Calculated properties

Formula  Symmetry  System  Theory  Remark  Result
the aqueous conversion of [VO(C4H4O6)(OH)(H2O)2] (distorted octahedral, singlet, ligand bound by 1 alcohol O and 1 carboxyl O, protonated at alcohol O and carboxyl O) to [VO(C4H5O6)(OH)2] (tetrahedral, singlet, ligand bound by 1 alcohol O, protonated at alcohol O and carboxyl O ×2)  -  balanced by liquid water; ligand, in any protonation state: L-tartrate  r2SCAN-D4/SMD//B3LYP-D4 with no outer waters  not checked against measurements  standard Gibbs energy change at 25 °C 6.6 kJ/mol
decomposition of surface-bound RuCl4 to surface-bound RuCl3 and Cl on Ru(0001) with 7.9 coadsorbed CO per nm²  -  surface cell area 1.02 nm²  harmonic transition-state theory on RPBE//rev-vdW-DF2  may be too fast, as any rise to the separated fragments isn't counted  log10 of the forward rate constant in s⁻¹ (200 °C) 13.0; log10 of the forward rate constant in s⁻¹ (300 °C) 13.1; log10 of the forward rate constant in s⁻¹ (400 °C) 13.1; log10 of the reaction probability per collision from the gas (300 °C, if the layer doesn't block it) -6.0
polar o-Hf<sub>0.5</sub>Zr<sub>0.5</sub>O<sub>2</sub> with 6.25% of the cations replaced by Tb and 1.56% of the O sites left vacant as compensation  -  no applied stress, one SQS realization with cell contents Hf<sub>15</sub>Zr<sub>15</sub>Tb<sub>2</sub>O<sub>63</sub>  r2SCAN+rVV10  -  volume per cation site 33.91 Å³; mean polar displacement of the anions from their fluorite sites 0.274 Å
α-Al<sub>2</sub>O<sub>3</sub> (0001) (hydroxylated, bridging OH: 15.3 nm⁻²)  -  surface O atom (bonded to 2 Al, and to Al of the adsorbate; level with the adsorbate-free surface's top heavy atom; one of 2 alike) beside the adsorbed product of the step O-H* + O-AlEt2* → (O)2AlEt* + C2H6 (earlier: AlEt3 monomer binds at O-H and loses Et as C2H6), 0.73 nm⁻² coverage  r2SCAN on r2SCAN+rVV10 geometries  the product may have lower forms  Bader charge of O (ground state) -1.65 e; Bader charge of O (with the core hole, counting its charge) -0.93 e; range of the initial-state O 1s shifts over the like atoms (highest less lowest) 0.13 eV
clean (111) surface of iridium  -  surface Ir atom (bonded to 9 Ir, and to O of the adsorbate; level with the adsorbate-free surface's top heavy atom; one of 3 alike) beside intact adsorbed Ir(acac)3, 0.63 nm⁻² coverage  r2SCAN on r2SCAN+rVV10 geometries  -  Bader charge of Ir (ground state) 0.20 e; Bader charge of Ir (with the core hole, counting its charge) 0.02 e; range of the initial-state Ir 4f7/2 shifts over the like atoms (highest less lowest) 0.17 eV
gaseous AsCl2  -  name: arsenic dichloride  binary-encounter-Bethe (BEB) theory on G0W0 levels//ωB97X-D3(BJ)  not checked against measurements  total electron-impact ionization cross section at 70 eV 10.8 Å²; total electron-impact ionization cross section at 100 eV 10.2 Å²; total electron-impact ionization cross section at 200 eV 7.63 Å²; total electron-impact ionization cross section at 500 eV 4.28 Å²; total electron-impact ionization cross section at 1000 eV 2.54 Å²
gas-phase reaction Cu(acac)(PF3) → Cu(acac) + PF3  -  acac: acetylacetonato  a collision-limit estimate on r2SCAN-D4//PBE0-D3(BJ)  not checked against measurements  log10 of an upper bound on the high-pressure rate constant in s⁻¹ (200 °C) -1.1; log10 of an upper bound on the high-pressure rate constant in s⁻¹ (300 °C) 2.3; log10 of an upper bound on the high-pressure rate constant in s⁻¹ (400 °C) 4.7
fluorinated m-HfO<sub>2</sub>(-111), F areal density 18.3 × 10¹⁴ cm⁻²  -  ligand transfer F* + Ga(CH3)3 → CH3* + GaF(CH3)2, which hands CH3 to a top Hf atom (originally bonded to 5 F and 3 O), simulation cell with a 1.31 nm² cross-section parallel to the surface  rev-vdW-DF2//r2SCAN+rVV10  not checked against measurements; the starting site has a lower form; the surface is metastable, as it has a lower form  energy of the most strongly bound state found (relative to the separated reactants) -0.99 eV; reaction energy (from the most strongly bound state found to the separated products) 1.96 eV
rutile germanium(IV) oxide  P4<sub>2</sub>/mnm  Si<sub>Ge</sub>-Ga<sub>Ge</sub> pair, charge state -1  r²SCAN  such values missed their lab check  initial-state Ge 2p binding-energy shift from the perfect crystal (one atom 4.3 Å from the defect's centre, the lower in value of 2 sorts there) -0.46 eV; initial-state Ge 2p binding-energy shift from the perfect crystal (one atom 4.3 Å from the defect's centre, the higher in value of 2 sorts there) -0.18 eV
Al(111) with Ti in a quarter of its top layer  -  -  RPBE  the added element's arrangement is assumed  work function 4.0 eV
SiO<sub>2</sub>(101) (α-cristobalite, 4.9 OCH<sub>3</sub>/nm²)  -  band of the Si-O stretch of O bonded to C and Si (mixed with the O-C stretch of CH3 bonded to O; motion of the slab's own bonds; 8 modes per cell), cell covering 1.6 square nanometres  r2SCAN+rVV10  such values missed their lab check in r2SCAN+rVV10; less sure, as it couples to atoms that were held  harmonic wavenumber of the band's lowest mode 821 cm-1; harmonic wavenumber of the band's highest mode 850 cm-1; harmonic wavenumber (as seen by a field normal to the surface) 850 cm-1; harmonic wavenumber (as seen by a field parallel to the surface) 828 cm-1
sulfur-doped 2H-WSe<sub>2</sub> (P63/mmc) at a doping level of 3.2×10²⁰ atoms/cm³ (1% Se-site substitution)  -  bulk layered compound, periodic impurities in the neutral charge state, lattice vectors from r2SCAN+rVV10 before doping, SOC off  LAK on r2SCAN+rVV10 geometries  the same calculation in HSE06 missed its lab check  calculated change in the band gap on doping (between the host-like band edges) 0.000 eV
Si₂Ge-back-bonded Ge dangling bond near the interface of SiO<sub>2</sub> with strain-free Si<sub>0.5</sub>Ge<sub>0.5</sub>(001)  -  0.5 Å into the Si0.5Ge0.5 from interface 2, total charge 0, reaction: Ge-H → H in one of that atom's back bonds  RPBE  one path at one site in one model; the same calculation in HSE06 missed its lab check  forward barrier 1.29 eV
Pca2_1 Hf<sub>0.5</sub>Zr<sub>0.5</sub>O<sub>2</sub> (011) slab in vacuum (8 cation layers)  -  polar axis [001], Hf planes alternating with Zr planes, adsorbed F⁻ (positive face) and H⁺ (negative face), each at a coverage of 1 per 37 Å²  PBEsol on r2SCAN+rVV10 geometries  not checked against measurements; the bare film is only metastable  energy change from the bare film (per pair of charges put on the faces, taking up HF, negative if favorable) -3.206 eV
MgZnO<sub>2</sub> in space group Pmc2₁ with 3.12% Ce substitution on the Zn sublattice, 6.6×10²⁰ cm⁻³  -  ordered alloy, neutral dopants in a periodic supercell, undoped r2SCAN lattice parameters, without SOC  r²SCAN  not checked against measurements; its carriers are neither clearly free nor bound  dopant scattering potential for electrons (rms matrix element times cell volume, between states 0.56 Å⁻¹ apart and 0.78 eV from the band edge) 70 eV Å³
gallium mononitride  -  Si<sub>Ga</sub>-Mn<sub>Ga</sub> pair, charge 0, Cs symmetry, local vibrational mode: the 2nd highest of 8  HSE06 at r2SCAN's lattice  may lie within the host's longitudinal optical band  harmonic wavenumber 781 cm-1
aluminium arsenide  -  point defect Cr<sub>Al</sub>, charge state -1, 4 unpaired electrons, free-carrier scattering neglected, defect concentration 1 × 10²⁰ cm⁻³  r2SCAN + T-matrix and Boltzmann transport  this method missed its lab check on dopants that give free carriers; the defect's scattering is probably a little low; leaves out scattering by the defect's spin or reorientation  lattice thermal conductivity at 200 K 28.6 W/(m K); lattice thermal conductivity at 400 K 19.2 W/(m K); lattice thermal conductivity at 600 K 14.7 W/(m K)
the reaction SiCl4* → SiCl3* + Cl* on Si-terminated PtSi(011) (axes b < a < c) precovered with 3.8 CH2CHCH2 per nm²  -  1.58 nm² cell  r2SCAN+rVV10//rev-vdW-DF2  the same calculation in rev-vdW-DF2 missed its lab check on clean surfaces' barriers; the barrier may be too high, as the path starts above the reactants' lowest state; the barrier may be too low, as DFT didn't follow the whole path  activation barrier from the adsorbed reactant 1.56 eV; energy of the transition state relative to the gas-phase reactant 1.03 eV
Si diffusion along the coherent interface of W(001) with TiN(001)  -  near-coincidence 1:1 cell, rotated through 0°, TiN layer under 5.9% and 5.9% in-plane strain  RPBE  the same calculation in r2SCAN missed its lab check; an idealized interface  activation energy including any defect formation (along [010]) 5.26 eV; activation energy including any defect formation (along [-100]) 5.26 eV; activation energy in the easiest direction minus the bulk's 0.57 eV; activation energy in the easiest direction minus the bulk's, plus the segregation energy 0.35 eV
bare β-Ga<sub>2</sub>O<sub>3</sub> (010) surface  -  C atom (bonded to 3 H and C) of intact adsorbed acetic acid, 0.73 nm⁻² coverage  PBEsol ΔSCF on r2SCAN+rVV10 geometries  its lab check passed, but had no case like this; the surface is metastable, as it has a lower form; at best metastable, as a reacted form is lower; a bond of the surface opens  core-level C 1s binding energy (from the vacuum level of the adsorbate-free surface, calibrated to one measured line) 290.22 eV
hexagonal La2O3  P-3m1  In on La's site, with the pure elements as reservoirs  HSE06  a hybrid suits this metal reservoir poorly; not checked against measurements  formation energy with Fermi level in mid gap 5.65 eV; most stable charge with Fermi level in mid gap 0.00 e; formation energy with Fermi level at valence band top (charge +2) 3.24 eV; formation energy with Fermi level at valence band top (charge 0) 5.65 eV; formation energy with Fermi level at valence band top (charge -2) 12.78 eV
amorphous Ga-Zn-O with Ga:Zn = 2:1  -  Zn atom (bonded to 4 O; 3.57 Å from the defect) at an O vacancy holding one H (charge -1; as H on metal; the missing O was bonded to 3 Ga; nearest metals Ga at 1.5 Å, Ga at 1.7 Å, Ga at 2.1 Å, Zn at 3.6 Å and Ga at 3.6 Å)  r²SCAN  not checked against measurements; a learned potential made the glass; metals trap two of the electrons; without the cell's charged background, about 0.2 eV higher per unit of positive charge; with the core hole its sign may differ  initial-state Zn 1s binding-energy shift (relative to its element's mean in the defect-free film) 0.10 eV; initial-state Zn 1s binding-energy shift (relative to the same atom without the defect) -0.12 eV
W_Hf near the a-HfO<sub>2</sub>/monolayer WSe<sub>2</sub> interface  -  interface 1, depth 2.7 Å into a-HfO<sub>2</sub>, 7 oxygen neighbors  TASK  one site in one model; the same calculation in HSE06 missed its lab check  transition level above valence band of monolayer WSe2 (+2/+1) 0.69 eV; transition level above valence band of monolayer WSe2 (+1/0) 1.28 eV
yttrium(10-10) surface  P6<sub>3</sub>/mmc  bulk cleaved between atomic layers separated by 2.13 Å, 16.0 Å slab, 1×1 in-plane cell, outermost Y after relaxation  r²SCAN  a lower, probably false magnetic state was set aside  outward displacement from the bulk site -0.10 Å; lateral displacement from the bulk site 0.00 Å; shortest Y-Y distance 3.56 Å